DFT results

TiSnSr$_2$O$_6$ [P4/mmm] / RPBE / volume 13.5 Å³/atom
TiPbBa$_2$O$_6$ [Fm$\bar{3}$m] / LAK / electron band mass 0.35 mₑ
Ge4C [Imma] / DFT-PBEsol / ρ$_{calc}$ 5.458 g/cm^3 / average distance from each atom to its closest neighbor 2.259 angstrom / lattice parameter a 3.595 angstrom / lattice parameter b 3.825 angstrom / cell parameter along the c axis 26.77 angstrom / mean first-shell distance at the Ge site 2.349 angstrom
Sn2Ge2Se5S3, sheet, +2.4% biaxial strain in its plane / GLLB-SC / electron band mass 0.39 mₑ
FeCoB2 [P21/m] / DFT-PBEsol / DOS within ~0.2 eV of E$_F$ 0.666 states/eV per atom / spin polarization ratio near the Fermi energy -67.37 % / largest atomic spin magnetic moment 0.997 Bohr magnetons
SnTiS$_4$ [P3m1], -2% isotropic strain within the (0001) plane / GW (G₀W₀@PBE) / theoretical minimum vertical band gap 1.528 eV
LiKHI [P4mm], -1.5% isotropic strain within the (100) plane / PBE+D3(BJ) / volume 25.5 Å³/atom
CsKNO8I [I-4m2], +2.4% uniaxial strain along [110] / DFT-PBE / lattice parameter a 5.870 angstrom / cell parameter along the c axis 13.71 angstrom / ρ$_{calc}$ 3.102 g/cm^3 / average distance from each atom to its closest neighbor 1.817 angstrom / shortest Cs nearest-neighbour distance 3.217 angstrom / longest center-to-vertex distance in the Cs coordination polyhedron 3.488 angstrom
SbFeO$_3$ [R3m] / DFT-PBE / directionally averaged hole effective mass (harmonic mean) 1.632 mₑ / maximum phonon frequency at Γ (simulation cell) 634.2 cm-1 / largest atomic spin magnetic moment 3.736 Bohr magnetons
Ru$_2$Cu$_2$AsSb [P4mm] / DFT (LDA) / DOS within ~0.2 eV of E$_F$ 0.393 states/eV per atom
Pb2ZrTiO6 [P4/mmm] / DFT-PBEsol / electron band mass 0.27 mₑ
Zn$_5$Hg$_2$CdSe$_8$ [Pm] / Stillinger-Weber (force field) / wavenumber of the lowest-lying optical phonon at the Brillouin zone centre (negative if imaginary) 41.28 cm-1
ZnCdMg$_6$S$_8$ [Cmmm] / DFT (LDA) (remark: doubtful) / static dielectric constant ε$_0$ 19.8
magnesium orthogermanate [P$\bar{3}$m1] / HSE06@PBE / theoretical E$_g$ 5.41 eV [measured: Mg2GeO4 (spinel, Fd-3m): optical gap = 5.1 eV (film, spectroscopic ellipsometry)]
InB$_3$P$_4$ [Amm2] / DFT (r2SCAN) (remark: doubtful: it includes the strain energy of another functional's geometry) / formation enthalpy 0.38 eV per atom
AgAl [C2/m], +1% isotropic strain within the (100) plane / DFT-PBE / lattice parameter a 9.596 angstrom / lattice parameter b 2.969 angstrom / cell parameter along the c axis 4.830 angstrom / ρ$_{calc}$ 6.571 g/cm^3 / average distance from each atom to its closest neighbor 2.766 angstrom / shortest Ag nearest-neighbour distance 2.766 angstrom
CaZrGe2Si2 [Imm2] / DFT-PBE / ρ$_{calc}$ 4.514 g/cm^3 / average distance from each atom to its closest neighbor 2.597 angstrom / lattice parameter a 3.784 angstrom / lattice parameter b 3.815 angstrom / cell parameter along the c axis 16.95 angstrom / mean bond length between the Ca site and its 16 nearest neighbours 3.403 angstrom
GaIn$_2$Sc$_2$N$_5$ [R3m] / DFT-PBEsol / formation enthalpy -0.80 eV per atom
Ga6N5P [Cm], +4.5% biaxial strain in the (001) plane / DFT-PBEsol / strain-induced change in total energy 43.17 meV/atom / mean in-plane stress (negative in compression) 11.56 GPa
NbSnO4 [Cmmm], at 3 GPa / AM05 / DOS within ~0.2 eV of E$_F$ 0.253 states/eV per atom
Li2O [Fm-3m], +2% biaxial strain in the (111) plane, other dimensions held / GW (G₀W₀@PBE) / theoretical minimum vertical band gap 7.546 eV
PdAuSn2 [P-3m1] / PW91 / DOS within ~0.2 eV of E$_F$ 0.383 states/eV per atom / ⟨v$_F$⟩ 8.868 10⁵ m/s
PdNi$_3$Ge$_4$ [Pm] / DFT-PBEsol / volume 13.8 Å³/atom
NaAu7O4 [C2/m] / DFT-PBEsol / formation enthalpy -0.10 eV per atom